Computed values

When BaAg2F8 [I-4] is calculated with r2SCAN shifted to the HSE06 gap, the long-wavelength limit of the optical refractive index n∞ is 1.72, the optical permittivity ε_opt is 2.97, the 589 nm refractive index is 1.77, the optical anisotropy Δn in the long-wavelength limit is 0.230, the birefringence value (Δn) at λ = 589 nm is 0.261 and the Abbe number (νd) is 21. We ran r2SCAN+rVV10 shifted to the HSE06 gap on C5H8Cl3MnNO [P21/c] and found that its long-wavelength limit of the optical refractive index n∞ is 1.71, its optical permittivity ε_opt is 2.91, its 589 nm refractive index is 1.74, its optical anisotropy Δn in the long-wavelength limit is 0.164, its birefringence value (Δn) at λ = 589 nm is 0.186 and its Abbe number (νd) is 29.